We ran r2SCAN+rVV10 shifted to the HSE06 gap on K₃Se₆Sr₂U (C2/m, no. 12) and found that its refractive index at long wavelengths is 2.19, its electronic permittivity is 4.79, its refractive index at 589 nm is 2.36, its birefringence at long wavelengths is 0.075, its birefringence at 589 nm is 0.114 and its onset of direct absorption at 1 per μm is 2.61 eV.